Benchmark for EuCu4Al8 (I4/mmm)

### Lattice constant c
| source | value | notes |
|---|---|---|
| PBE+U | 5.2 Å | calculated |
| expt. | 5.105 Å | ThMn12 type |

### Lattice constant a
| source | value | notes |
|---|---|---|
| PBE+U | 8.876 Å | calculated |
| expt. | 8.902 Å | ThMn12 type |